Simulation summary

## hydroxylated monoclinic HfO2(001), with 7.6 bridging OH per nm², after adsorbing 5.7 HF per nm², 1.05 nm² cell
r2SCAN+rVV10 results
remark: a rebuilt layer, which a real surface needn't reach
mean net atomic charge (Bader) of added F with 1 Hf neighbours: -0.78 e
⟨d(F–Hf)⟩ for added F bonded to 1 Hf: 2.045 angstrom

## rutile-type TiO2(110) slab with 2.6 HBr per nm² adsorbed on its originally bare surface, lateral cell area of 1.15 nm²
r2SCAN+rVV10 results
remark: sensitive to the slab's thickness
mean net atomic charge (Bader) of added Br with 1 Ti neighbours: -0.53 e
⟨d(Br–Ti)⟩ for added Br bonded to 1 Ti: 2.452 angstrom

## bare buckled-dimer Si(100), p(2×2) cell, following chlorine adsorption to 13.5 × 10¹⁴ cm⁻², lateral cell area of 1.18 nm²
r2SCAN+rVV10 results
remark: a rebuilt layer, which a real surface needn't reach
mean net atomic charge (Bader) of added Cl with 1 Si neighbours: -0.76 e
⟨d(Cl–Si)⟩ for added Cl bonded to 1 Si: 2.054 angstrom

## hydroxylated monoclinic ZrO2(-111) surface bearing 4.5 bridging OH/nm², after 3.0 OH/nm² were substituted by Cl, lateral cell area of 1.33 nm²
r2SCAN+rVV10 results
mean net atomic charge (Bader) of added Cl with 1 Zr neighbours: -0.73 e
⟨d(Cl–Zr)⟩ for added Cl bonded to 1 Zr: 2.598 angstrom

## α-cristobalite SiO2(101) featuring 4.9 non-geminal silanols per nm², after Cl-for-OH exchange of 1.2 per nm², lateral cell area of 1.63 nm²
r2SCAN+rVV10 results
mean net atomic charge (Bader) of added Cl with 1 Si neighbours: -0.79 e
⟨d(Cl–Si)⟩ for added Cl bonded to 1 Si: 2.033 angstrom

## initially bare wurtzite ZnO(10-10), after replacing 1.5 O per nm² by 2 F each, 1.34 nm² cell
r2SCAN+rVV10 results
mean net atomic charge (Bader) of added F with 3 Zn neighbours: -0.78 e
⟨d(F–Zn)⟩ for added F bonded to 3 Zn: 2.039 angstrom

## hydroxylated α-Al2O3(0001) with 15.3 bridging OH/nm², after adsorption of 1.5 HCl/nm², lateral cell area of 1.37 nm²
r2SCAN+rVV10 results
mean Bader charge (added Cl held by hydrogen bonds alone): -0.72 e

## initially bare (10-10)-oriented AlN after a surface uptake of 3.2 × 10¹⁴ HBr/cm², lateral cell area of 0.93 nm²
r2SCAN+rVV10 results
mean net atomic charge (Bader) of added Br with 1 Al neighbours: -0.81 e
⟨d(Br–Al)⟩ for added Br bonded to 1 Al: 2.318 angstrom